Simulation summary

CsCeTe2 in P63/mmc was studied in r2SCAN+rVV10, where its n-type DOS effective mass equals 21 m_e, its conduction-band effective DOS at 300 K equals 2.4e+21 per cm³, its energy difference from the first conduction band to the next with the same spin equals 0.00 eV, its mdh* equals 26 m_e, its effective density of states at the valence band edge at 300 K equals 3.4e+21 per cm³ and its ΔE to next VB (same spin) equals 0.00 eV.
Within r2SCAN+U, MgCoMnF₆ in P3̄1c is found to have an n-type DOS effective mass of 25 m_e, a conduction-band effective DOS at 300 K of 3e+21 per cm³, an energy difference from the first conduction band to the next with the same spin of 0.00 eV, a ΔE from CBM to opposite-spin CBM of 0.82 eV, a hole effective mass mh* of 6.3 m_e and a mdh* of 9.6 m_e.
Na₂DyMoO₄(PO₄) in Ibca was studied in DFT (r2SCAN), where its n-type DOS effective mass equals 5.4 m_e, its conduction-band effective DOS at 300 K equals 3.1e+20 per cm³, its CB1–CB2 separation equals 0.00 eV, its hole effective mass mh* equals 13 m_e, its mdh* equals 11 m_e and its effective density of states at the valence band edge at 300 K equals 9e+20 per cm³.
BaSi₂O₂N₂ in Cmc2₁ was studied in DFT (r2SCAN), where its n-type DOS effective mass equals 1.3 m_e, its conduction-band effective DOS at 300 K equals 3.9e+19 per cm³, its CB1–CB2 separation equals 1.97 eV, its hole effective mass mh* equals 2.8 m_e, its mdh* equals 2.5 m_e and its effective density of states at the valence band edge at 300 K equals 9.7e+19 per cm³.
Within r2SCAN+rVV10, Cs₆Cd₂O₅ in Cm is found to have an n-type DOS effective mass of 0.46 m_e, a conduction-band effective DOS at 300 K of 7.7e+18 per cm³, a CB1–CB2 separation of 1.13 eV, a hole effective mass mh* of 6.6 m_e, a mdh* of 9.5 m_e and an effective density of states at the valence band edge at 300 K of 7.4e+20 per cm³.
InPu₂Cl₆ in P3̄1m was studied in r2SCAN+rVV10, where its n-type DOS effective mass equals 13 m_e, its conduction-band effective DOS at 300 K equals 1.2e+21 per cm³, its energy difference from the first conduction band to the next with the same spin equals 0.03 eV, its ΔE from CBM to opposite-spin CBM equals 1.20 eV, its hole effective mass mh* equals 40 m_e and its mdh* equals 12 m_e.
C₁₃H₁₆O₃ in P2₁ was studied in r2SCAN+rVV10, where its n-type DOS effective mass equals 4.9 m_e, its conduction-band effective DOS at 300 K equals 2.7e+20 per cm³, its CB1–CB2 separation equals 0.12 eV, its hole effective mass mh* equals 15 m_e, its mdh* equals 9.1 m_e and its effective density of states at the valence band edge at 300 K equals 6.9e+20 per cm³.
Within DFT (r2SCAN), Zn₂SnSiN₄ in I4̄ is found to have an n-type DOS effective mass of 0.21 m_e, a conduction-band effective DOS at 300 K of 2.5e+18 per cm³, a CB1–CB2 separation of 1.98 eV, a hole effective mass mh* of 1.4 m_e, a mdh* of 3.7 m_e and an effective density of states at the valence band edge at 300 K of 1.8e+20 per cm³.
C15H18ClF2NO in C2 was studied in r2SCAN+rVV10, where its n-type DOS effective mass equals 3.4 m_e, its conduction-band effective DOS at 300 K equals 1.6e+20 per cm³, its CB1–CB2 separation equals 0.14 eV, its hole effective mass mh* equals 24 m_e, its mdh* equals 14 m_e and its effective density of states at the valence band edge at 300 K equals 1.4e+21 per cm³.
Al₂Po₃ in Imm2 was studied in r2SCAN+rVV10, where its n-type DOS effective mass equals 0.091 m_e, its conduction-band effective DOS at 300 K equals 6.9e+17 per cm³, its CB1–CB2 separation equals 1.06 eV, its hole effective mass mh* equals 0.52 m_e, its mdh* equals 0.89 m_e and its effective density of states at the valence band edge at 300 K equals 2.1e+19 per cm³.
Within r2SCAN+rVV10, Np2H2Br3Cl in P3m1 is found to have an n-type DOS effective mass of 18 m_e, a conduction-band effective DOS at 300 K of 2e+21 per cm³, an energy difference from the first conduction band to the next with the same spin of 0.00 eV, a ΔE from CBM to opposite-spin CBM of 0.04 eV, a hole effective mass mh* of 38 m_e and a mdh* of 14 m_e.
Cs4CmO4 in C2/m was studied in r2SCAN+rVV10, where its n-type DOS effective mass equals 10 m_e, its conduction-band effective DOS at 300 K equals 8.1e+20 per cm³, its energy difference from the first conduction band to the next with the same spin equals 0.90 eV, its hole effective mass mh* equals 7.3 m_e, its mdh* equals 7.7 m_e and its effective density of states at the valence band edge at 300 K equals 5.4e+20 per cm³.
Na3Cr3TiS8 in R-3m was studied in DFT (r2SCAN), where its n-type DOS effective mass equals 3.1 m_e, its conduction-band effective DOS at 300 K equals 1.3e+20 per cm³, its energy difference from the first conduction band to the next with the same spin equals 0.00 eV, its hole effective mass mh* equals 1.6 m_e, its mdh* equals 2.8 m_e and its effective density of states at the valence band edge at 300 K equals 1.2e+20 per cm³.
Within DFT (r2SCAN), Na₂(IO₃)(OH) in Pmn2₁ is found to have an n-type DOS effective mass of 6.5 m_e, a conduction-band effective DOS at 300 K of 4.2e+20 per cm³, a CB1–CB2 separation of 0.00 eV, a hole effective mass mh* of 4.4 m_e, a mdh* of 12 m_e and an effective density of states at the valence band edge at 300 K of 1.1e+21 per cm³.
Within DFT (r2SCAN), Cs₃YTa₂O₈ in P3̄m1 is found to have an n-type DOS effective mass of 0.47 m_e, a conduction-band effective DOS at 300 K of 8.1e+18 per cm³, a CB1–CB2 separation of 0.05 eV, a hole effective mass mh* of 4.5 m_e, a mdh* of 13 m_e and an effective density of states at the valence band edge at 300 K of 1.1e+21 per cm³.
TlFeMo₂O₈ in Pnma was studied in r2SCAN+U, where its n-type DOS effective mass equals 17 m_e, its conduction-band effective DOS at 300 K equals 1.8e+21 per cm³, its energy difference from the first conduction band to the next with the same spin equals 0.00 eV, its hole effective mass mh* equals 5.0 m_e, its mdh* equals 8.7 m_e and its effective density of states at the valence band edge at 300 K equals 6.4e+20 per cm³.